DFT results

| formula | space group | system | theory | remark | result |
|---|---|---|---|---|---|
| MnFePtCo | Imm2, no. 44 | ε_[100] = -1.2%, uniaxial | DFT (PBEsol) | - | density of states within about 0.4 eV of the Fermi level 1.318 states/eV per atom; largest spin moment on one atom 2.501 μB; energy relative to the unstrained cell 1.038 meV/atom; uniaxial stress, positive in tension -2.247 GPa |
| W$_{3}$CAs | Cmcm, no. 63 | - | N12 | - | energy of formation 0.03 eV/atom |
| CoSeS | Pmn2$_{1}$, no. 31 | in the ferromagnetic phase | optB86b-vdW | - | calculated band gap 0.00 eV |
| Sr$_{3}$PbO$_{4}$ | Pm$\bar{3}$m, no. 221 | - | DFT (PBEsol) | - | volume 16.9 Å³/atom |
| Mg$_{6}$Rh$_{2}$Pt | P$\bar{3}$m1, no. 164 | - | DFT (PBEsol) | - | density of states within about 0.2 eV of the Fermi level 0.295 states/eV per atom |
| Ni$_{3}$Au | P6$_{3}$/mmc, no. 194 | - | HSEsol | - | calculated band gap 0.00 eV |
| K$_{4}$Na$_{2}$PBi | P$\bar{6}$m2, no. 187 | - | r2SCAN meta-GGA | - | mean electron mass 0.12 m_e |
| Fe4PdPtB4 | P4/m | no spin | r2SCAN meta-GGA | - | density of states within about 0.4 eV of the Fermi level 1.099 states/eV per atom; energy relative to the ferromagnetic start 665.0 meV per Fe atom |
| W$_{3}$Pt | Pm$\bar{3}$n, no. 223 | - | PBEsol+SOC | - | calculated band gap 0.00 eV |
| Sr$_{2}$TaNbN$_{2}$O$_{4}$ | P4cc, no. 103 | - | DFT (PBEsol) | - | hole mass (harmonic mean over directions) 0.507 m_e; energy relative to the I4 order -1.387 meV/atom |
| Ta$_{11}$NbCr$_{4}$ | Pm$\bar{3}$m, no. 221 | uniaxial strain ∥ [111]: +2%, transverse dimensions constant | r2SCAN meta-GGA | - | calculated band gap 0.00 eV |
| Au2AlGaO4 | R-3m | - | GAM | - | elastic Debye temperature 364.0 K |
| Co$_{2}$Ni$_{9}$As | P4/mmm, no. 123 | under biaxial strain of -2.4% in the (001) plane | DFT (PBEsol) | - | calculated band gap 0.00 eV |
| AuAg2Sn4 | C2/m | - | SCAN | - | density of states within about 0.2 eV of the Fermi level 0.379 states/eV per atom |
| Pd5In2 | Cccm | - | DFT (PBEsol) | without LO-TO splitting | top optical phonon 219 cm-1 |
| CoNiCu | P3m1, no. 156 | - | r2SCAN meta-GGA | - | energy of formation 0.06 eV/atom |